Computed values

| Formula | System | Method | Remark | Result |
|---|---|---|---|---|
| (101) surface of α-cristobalite SiO2 with a single-silanol density of 4.9 nm⁻² | surface O atom (bonded to Si, and to Hf of the adsorbate; level with the adsorbate-free surface's top heavy atom; one of 2 alike) beside the adsorbed product of the step O-H* + O-Hf(NEtMe)3* → (O)2Hf(NEtMe)2* + HNEtMe (earlier: Hf(NEtMe)4 binds at O-H and loses NEtMe as HNEtMe), coverage 0.61 per nm² | r2SCAN+rVV10 | the product may have lower forms | bond length O-Si 1.61 Å; bond length O-Hf (to the adsorbate) 1.96 Å |
| zinc-blende SiGe | complex of oxygen at an interstitial site and fluorine at an interstitial site, an ordered alloy, charge -1, Cs symmetry | HSE06 at r2SCAN's lattice | the defect has a further local mode, which wasn't calculated | bond length O-Si (at the defect, 64-site cell, one k-point) 1.627 Å; bond length F-Si (at the defect, 64-site cell, one k-point) 1.778 Å |
| Si(100)-(2×1) with every dimer capped by one OH and one H, the OH groups aligned on one side of the row | surface O atom (bonded to Si, and to Hf of the adsorbate; level with the adsorbate-free surface's top heavy atom; one of 2 alike) beside the adsorbed product of the step O-H* + O-Hf(NEtMe)3* → (O)2Hf(NEtMe)2* + HNEtMe (earlier: Hf(NEtMe)4 binds at O-H and loses NEtMe as HNEtMe), coverage 0.85 per nm² | r2SCAN+rVV10 | the product may have lower forms | bond length O-Si 1.64 Å; bond length O-Hf (to the adsorbate) 1.97 Å |
| β-Si3N4 | complex of oxygen at an interstitial site and oxygen at an interstitial site, charge -1, C1 symmetry | DFT-r2SCAN | - | bond length O-Si (the shortest at the defect) 1.592 Å; mean distance from O to 2 Si neighbours (for the defect's O with the longer distance to its nearest Si) 1.661 Å; bond length N-N (at the defect) 1.371 Å; net spin moment 1 μB |